Computed values

SevenNet-l3i5+D3(BJ) (machine-learned potential) run on InGa2AlSb4 [Aem2] finished: shear modulus (Hill average) = 15.95 GPa, Young's modulus (Hill average) = 42.55 GPa, highest zone-centre vibration of the computed cell = 288.6 cm⁻¹, energy relative to the I-4 order = 3.652 meV/atom, Poisson's ratio (Hill average) = 0.334, Vickers hardness (empirical estimate) = 2.408 GPa
DFT-PBEsol run on La3Sb5V [P6_3/mcm, no. 193] finished: volume = 26.3 Å³ per atom
DFT (LDA) run on FeZn5Zr [P4/mmm, no. 123] finished: density of states within about 0.2 eV of the Fermi level = 0.728 states/eV per atom, spin polarisation near the Fermi level = -41.82 %, largest spin moment on one atom = 2.149 μB
HISS run on Heusler TiRu2Al [Fm-3m] finished: bulk modulus = 247 GPa
DFT-r2SCAN run on BaP2Ti [P4/nmm, no. 129] finished: energy of formation = -1.26 eV per atom
HSEsol run on Hf3N4Y2 [P-3m1, no. 164] finished: density of states within about 0.2 eV of the Fermi level = 0.208 states/eV per atom
SOGGA run on C20H16Br4FeS8Se8 [P-1], +0.5% uniaxial strain along [010] finished: net moment = 0.08 μB per atom
MACE-MPA-0 (machine-learned potential) run on CoGe2HfNb [C2/m, no. 12] finished: volume = 15.9 Å³ per atom
rev-vdW-DF2 run on MoTe8Ti2V [Pmm2, no. 25] finished: net moment = 0.05 μB per atom
WC run on Co6FeHf2 [C2/m, no. 12] finished: density of states within about 0.2 eV of the Fermi level = 1.310 states/eV per atom, spin polarisation near the Fermi level = -50.68 %, largest spin moment on one atom = 2.019 μB
DFT (LDA) run on AsC2Hf4S [P-6m2, no. 187], +1% uniaxial strain along [0001] finished: theoretical band gap = 0.00 eV
DFT-r2SCAN run on Al5AuMn4 [P4/mmm, no. 123] finished: net moment = 1.09 μB per atom